Calculated properties

1. OH/H-terminated Si(100)-(2×1) (one of each per dimer, all OH on the same side of the dimer row), surface Si atom (bonded to H and 2 Si, and to C of the adsorbate; 1.4 Å below the adsorbate-free surface's top heavy atom) beside reacted CH2 (inserted into a surface Si-Si bond), surface coverage 0.85 nm⁻²: r²SCAN on r²SCAN+rVV10 geometries (remark: the surface is metastable, as it has a lower form; other products may be lower) Bader charge of Si (ground state) 1.44 e, Bader charge of Si (with the core hole, counting its charge) 0.05 e
2. clean monoclinic HfO2(001) surface, Si atom (bonded to 4 H, and to O and Hf of the surface) of intact adsorbed SiH4, surface coverage 0.95 nm⁻²: r²SCAN on r²SCAN+rVV10 geometries (remark: the surface is metastable, as it has a lower form; at best metastable, as a reacted form is lower; a bond of the surface opens) Bader charge of Si (ground state) 2.78 e, Bader charge of Si (with the core hole, counting its charge) 2.00 e, adsorbate's gain of Bader electrons with the core hole (which overstates the charge transfer) 0.42
3. 4H-carborundum, Pt interstitial (Pt_i), 4H polytype, charge -2, atom: Si with 2 C at 1.83 to 1.87 Å, 1 Pt at 2.15 Å and 3 Si at 2.42 to 2.59 Å, 2.1 Å from the defect: r2SCAN Bader charge of Si (ground state) 1.68 e, change in the Bader charge of Si (from the perfect crystal) -1.06 e
4. SiO2(101) (α-cristobalite, single SiOH: 4.9 nm⁻²), Si atom (in C10H28GeO2SbSi2; bonded to 3 C and Sb; one of 2 alike) of the adsorbed product of the step O-Ge(OEt)3* + Sb(SiMe3)3 → O-Ge(OEt)2(Sb(SiMe3)2)* + SiMe3(OEt) (earlier: Ge(OEt)4 binds at O-H and loses OEt as EtOH), surface coverage 0.61 nm⁻²: r²SCAN on r²SCAN+rVV10 geometries (remark: the product may have lower forms; less sure, as electrons probably drifted into a level that the hole pulls down) Bader charge of Si (with the core hole, counting its charge) 1.23 e, adsorbate's gain of Bader electrons with the core hole (which overstates the charge transfer) 0.07